Calculated properties

At the DFT (r2SCAN) level, InSb (F-43m) (in shear on (111) along [11-2], other stresses relaxed) shows an ε<sub>⊥</sub> (normal to the slip plane) at shear strain γ = 21% of -0.2 %, an ε<sub>⊥</sub> (normal to the slip plane) at shear strain γ = 24.5% of -0.3 %, an ε<sub>⊥</sub> (normal to the slip plane) at shear strain γ = 28% of -0.6 %, an ε<sub>⊥</sub> (normal to the slip plane) at shear strain γ = 31.5% of -1.0 %, an ε<sub>⊥</sub> (normal to the slip plane) at shear strain γ = 35% of -1.5 % and an ε<sub>⊥</sub> (normal to the slip plane) at shear strain γ = 38.5% of -2.1 %.
According to DFT (r2SCAN), one H atom captured by the Ti monovacancy in tetragonal TiTaN<sub>2</sub> (I4<sub>1</sub>/amd) (H with 1 N in its coordination shell, host N pushed out of the lattice sites) (remark: the real crystal is probably full of vacancies, unlike this ideal one) has a minimum H-N distance of 1.02 angstrom, a H offset from the closest perfect-lattice Ti position (a vacancy) of 0.38 angstrom and a distance from H to the nearest N vacancy of 1.8 angstrom.
According to HISS, Nb on Hf's site next to Si on Hf's site in monoclinic HfO2 (P21/c) (net spin 1 μB at charge 0 and 2 μB at charge -1, in a metastable form at charge 0) (remark: such barriers missed their lab check, and real ones can be far lower) has a classical barrier for electron capture at charge state 0 (configuration-coordinate diagram) of 0.15 eV and an electron capture barrier from Marcus theory (initial charge state 0) of 0.14 eV.
At the LAK on r2SCAN geometries level, a Ga atom (bonded to 5 O; to 4 O without the defect; 3.23 Å from the defect) at an O vacancy (charge +2; the missing O was bonded to 2 In and 2 Ga; nearest metals Ga at 1.7 Å, Ga at 2.2 Å, In at 2.5 Å, In at 2.9 Å and Ga at 3.1 Å) in amorphous InGaO_x (In/Ga = 1/5) (remark: such values missed their lab check; a learned potential made the glass; includes a lasting rearrangement of the glass; the sign means little, as η is near 1) shows a ⁷¹Ga quadrupolar coupling constant C_Q of 10.4 MHz.
At the DD-PBE0 on HSE06 geometries level, the Co<sub>La</sub> defect in hexagonal La<sub>2</sub>O<sub>3</sub> (charge +2, spin 3, about Cs symmetry, nucleus: La with 7 O at 2.32 to 2.77 Å, 3.39 Å from the atom with the most spin) (remark: a lower, rearranged state exists) shows a local spin population from Voronoi analysis of -0.001 electrons.
According to HSE06 on r2SCAN+rVV10 geometries, TiO<sub>2</sub> (anatase, 16 f.u.) with In on 1 of the Ti sites and F on 1 of the O sites (relaxed to zero stress, lowest-energy configuration sampled) (remark: the same calculation in r2SCAN+rVV10 missed its lab check; these methods wrongly put other TiO2 phases below rutile) has a total energy with respect to the rutile phase of -71.0 meV per formula unit.
According to LAK on r2SCAN geometries, an O atom (bonded to 3 Ga; 2.10 Å from the defect) at interstitial H (charge -1; as a hydroxyl; nearest metals Ga at 2.4 Å, Ga at 2.5 Å, Ga at 2.8 Å, Ga at 3.0 Å and Ga at 3.0 Å) in Ga<sub>2</sub>O<sub>3</sub> in the amorphous phase (remark: such values missed their lab check; a learned potential made the glass; metals trap two of the electrons; includes a lasting rearrangement of the glass) has a C_Q(¹⁷O) of 4.98 MHz.
At the PBEsol on HSE06 geometries level, the Co<sub>Ti</sub> defect in rutile (TiO<sub>2</sub>) (charge +2, spin 3/2, about Cs symmetry, nucleus: Ti with 6 O at 1.82 to 2.17 Å, 2.17 Å from the atom with the most spin) (remark: not checked against measurements; a lower, rearranged state exists) shows a ⁴⁷Ti quadrupolar coupling constant of 19.3 MHz.
At the r2SCAN ΔSCF on r2SCAN+rVV10 geometries level, an S atom (in COS; bonded to C) of reacted COS (turned into C2H3OS (with CH3 from the slab, on Si)) on α-cristobalite SiO<sub>2</sub>(101) surface with 2.4 OSi(CH3)3 and 2.4 OH groups per nm² (at a coverage of 0.61/nm²) (remark: not checked against measurements; one of several forms of this termination; other products may be lower) shows a ΔBE(S 2p3/2) vs. S bonded to C in COS(g) of -3.55 eV, an initial-state component of the S 2p3/2 binding energy shift with respect to S bound to C in gaseous COS of -1.99 eV and a final-state term of ΔBE(S 2p3/2) vs. gas-phase COS (reference S bonded to C) of -1.56 eV.
According to LAK on r2SCAN geometries, an In atom (bonded to 6 O; 3.96 Å from the defect) at an O vacancy holding one H (charge +1; as H on metal; the missing O was bonded to 3 In and 1 Ga; nearest metals In at 2.1 Å, Ga at 2.2 Å, In at 2.2 Å, In at 2.5 Å and In at 3.4 Å) in amorphous In-Ga oxide (In:Ga = 3:1) (remark: such values missed their lab check, which had only other elements; a learned potential made the glass) has a nuclear quadrupole interaction constant C_Q(¹¹⁵In) of -246 MHz.
According to r2SCAN ΔSCF on r2SCAN+rVV10 geometries, a C atom (in C5H7O2; bonded to O and 2 C; one of 2 alike) of reacted acetylacetone (enol) (split into C5H7O2 (on Si) and H (on Si)) on clean Si(111)(2×2), adatom–rest-atom model (at a coverage of 0.65/nm²) (remark: the real surface's full reconstruction is left out; other products may be lower; less sure, as electrons probably drifted into a level that the hole pulls down) has a C 1s core-level binding energy (CLBE, from the surface's pre-adsorption vacuum level, aligned to one measured peak) of 291.07 eV.
At the PBEsol on r2SCAN geometries level, an additional zirconium atom in the amorphous Ta<sub>50</sub>N<sub>32</sub>O<sub>18</sub> matrix (seeded in the largest open-volume sites and relaxed, site-averaged) (remark: the same calculation in r2SCAN missed its lab check; a learned potential made the glass; an estimate, as the glass settled further at some sites; single hops understate the barrier to diffusion) shows an E<sub>sol</sub>(TS) of the lowest-barrier hop, ref. bulk Zr of -0.36 eV.
At the RPBE//rev-vdW-DF2 level, the reaction SiH3CH3* → CH3* + SiH3* on Ru/Si-terminated CsCl-type RuSi(110) precovered with 7.2 Cl per nm² (simulation cell of 0.97 nm² in the surface plane) (remark: the layer rearranges into a higher form than its reference, and a lower one may exist; the barrier may be too high, as the path starts above the reactants' lowest state; the surface itself rearranges; the reactant is unbound in this method, so this means little) shows an activation energy from the adsorbed reactant of 1.74 eV.
According to DFT (r2SCAN), tetragonal (P42/nmc) HfO2 with Lu on 6.25% of the cation sites and compensating vacancies on 1.56% of the O sites (clamped to the polar phase's (001) plane at -2% biaxial strain, in its own lowest orientation, one quasi-random Hf30Lu2O63 cell) (remark: not checked against measurements) has a calculated band gap (counting any defect levels) of 4.8 eV.
According to rev-vdW-DF2, the band of the antisymmetric deformation of CH3 bonded to three Mo (2 modes per cell) at the reacting site after the step AlMe3 → AlMe2* + Me* on pristine Mo(110) slab (lateral cell size 1.1 nm²) (remark: such values missed their lab check in r2SCAN+rVV10; the product may have lower forms) has a harmonic band position averaged over modes with intensities as weights of 1268 cm⁻¹.
According to HSE06 on r2SCAN+rVV10 geometries, layered hexagonal (held flat) GaN with In on 16.7% of the cation sites (clamped to the wurtzite phase's (0001) plane at +2% biaxial strain, one quasi-random Ga40In8N48 cell) (remark: not checked against measurements) has a highest occupied level with respect to that of the wurtzite film, using the anions for alignment of 0.20 eV and a conduction-band edge referenced to that of the wurtzite film, with anion-site alignment of 0.27 eV.